{"compound": "Ru diffusion along the coincidence interface of Mo(001) with TiN(001)", "system": "8:9 lattice match, 45° rotation, strains of -0.7% and -0.7% in TiN", "method": "RPBE", "remark": "the same calculation in r2SCAN missed its lab check; an idealized interface", "vacancy-mediated migration barrier of substitutional Ru on Mo sites along [010], as an Ru–vacancy pair [eV]": 2.52, "vacancy-mediated migration barrier of substitutional Ru on Mo sites along [1̄00], as an Ru–vacancy pair [eV]": 2.52, "barrier to ruthenium migration by an interstitial or interstitialcy mechanism along [010] [eV]": 1.84, "barrier to ruthenium migration by an interstitial or interstitialcy mechanism along [1̄00] [eV]": 1.84}